Q: What does DFT (r2SCAN) give for Ba2Pt4ZnGa3 [P-4m2, #115]?
A: The bare plasma frequency ωpl is 4.66 eV, the r.m.s. Fermi speed is 6.36 ×10⁵ m/s, the bulk resistivity × electron mean free path is 14.9 ×10⁻¹⁶ Ω m², the minimum unscreened plasma frequency is 3.28 eV, the Drude plasma energy (maximum over directions) is 5.22 eV and the resistivity–mean free path product along the best axis is 11.9 ×10⁻¹⁶ Ω m².

Task: estimate the DFT (r2SCAN) result for Y3FePd12 [P4/mmm, #123].
Answer: dNN(Fe–Pd) 2.70 Å, distance between nearest palladium atoms 2.70 Å and dNN(Y–Pd) 2.87 Å

Q: What does r²SCAN+rVV10 give for PbMgGeCl6 [P-31c, #163]?
A: The computed energy gap is 3.25 eV.

Task: estimate the DFT (r2SCAN) result for La2MnAl3 [R-3m, #166].
Answer: optical reflectivity R at 450 nm 60 %, optical reflectivity R at 550 nm 60 %, optical reflectivity R at 633 nm 62 % and optical reflectivity R at 650 nm 62 %